First-principles data

With r²SCAN, we obtain for beryllium in place of an titanium atom in amorphous TiN (unweighted average over sites) (remark: not checked against measurements; a learned potential made the glass; only 2 sites gave a value; sites were chosen for an easy hop of the host's atom) a binding energy of the solute–V_Ti pair at neighbouring sites (positive = bound) of -0.13 eV.